Task: estimate the transition-state theory on RPBE//r2SCAN+rVV10 result for the etch step Cl2(g) → Cl (on the site's neighbour Si) + Cl (on the site's own Si), with the surface's Si-Si parted (the first reaction of Cl2 near the Si-O back bond of (*O)(*Si)(*SiCl)SiCl; O inserted in one of its back bonds) on Si(100)-(2×1), with one Cl on each dimer atom (1.18 nm² cell) (remark: r2SCAN+rVV10 missed its lab check on barriers; another bond may react more easily).
Answer: log10 of the forward rate per vacant site (s⁻¹) from the gas at a reactant partial pressure of 1 Torr and 25 °C -18.1, log10 of the forward rate per vacant site (s⁻¹) from the gas at a reactant partial pressure of 1 Torr and 250 °C -9.2 and log10 of the forward rate per vacant site (s⁻¹) from the gas at a reactant partial pressure of 1 Torr and 600 °C -4.4

Q: What does TASK on r2SCAN geometries give for F-43m SiGe containing 8.7×10²⁰ cm⁻³ of Al_Ge defects (3.7% of Ge sites) (chemically ordered alloy, periodic neutral impurities, r2SCAN lattice of the undoped host, spin-orbit coupling neglected) (remark: not checked against measurements)?
A: The number of free holes per dopant atom is 1.

Task: estimate the B2GP-PLYP-D3(BJ)//ωB97X-D3(BJ) result for dissociative electron capture by Sc(SiH3)Cl2 in the gas phase giving ScCl2 + SiH3⁻ (remark: not checked against measurements).
Answer: thermodynamic threshold energy at 0 K 1.28 eV

Task: estimate the r2SCAN+rVV10 result for ZrO2 in the polar orthorhombic Pca2_1 structure with La replacing 6.25% and Ti replacing 3.12% of the cations, charge-balanced by vacancies on 1.56% of the O sites (0 GPa, one Zr29La2TiO63 quasirandom supercell, spatially uniform +P to −P switching, tetragonal pathway) (remark: not checked against measurements).
Answer: polarization reversal barrier 23.0 meV per formula unit, total energy change on polarization reversal with the dopant configuration frozen 4.5 meV per formula unit and ferroelectric polarization P_s along c, half of the total reversal 2P_s 46.8 μC cm⁻²

Q: What does r2SCAN + a Boltzmann size-effect model give for niobium monosulfide (space group P-6m2, #187) ((11-20) single crystal, transport along [0001], fully diffuse surface scattering (p = 0)) (remark: not checked against measurements; its bulk resistivity comes from a calculation that missed its lab check)?
A: The electrical resistivity at T = 295 K for a square cross-section interconnect line with 5 nm width is 22.3 micro-ohm cm, the electrical resistivity at T = 295 K for a square cross-section interconnect line with 10 nm width is 17.4 micro-ohm cm and the electrical resistivity at T = 295 K for a square cross-section interconnect line with 20 nm width is 15.1 micro-ohm cm.

Q: What does CCSD(T)//ωB97X-D3(BJ) give for the gas-phase dissociative ionization e⁻ + Al(iPr) → Al + iPr⁺ + 2 e⁻ (remark: not checked against measurements)?
A: The thermodynamic threshold energy at 0 K is 10.00 eV.

Q: What does HSE06 ΔSCF on r2SCAN geometries give for an O atom (neighbours Ga at 1.83 Å (which has 4 O), Zn at 1.88 Å (4 O), In at 2.02 Å (5 O)) in amorphous In-Ga-Zn oxide (In:Ga:Zn = 4:2:3) (defect-free, quenched sample 2) (remark: not checked against measurements; a learned potential made the glass)?
A: The O 1s binding energy relative to the average for oxygen in the defect-free film is 0.31 eV.

Task: estimate the scalar-relativistic r2SCAN result for an isolated pair of neutral Cl and As atoms (lowest electronic state found, spin-unrestricted).
Answer: spin-squared expectation value ⟨S²⟩ at 0.5 Å 6.01, spin-squared expectation value ⟨S²⟩ at 0.6 Å 2.01, spin-squared expectation value ⟨S²⟩ at 0.7 Å 2.01, spin-squared expectation value ⟨S²⟩ at 0.8 Å 2.01, spin-squared expectation value ⟨S²⟩ at 0.9 Å 2.01 and spin-squared expectation value ⟨S²⟩ at 1 Å 2.01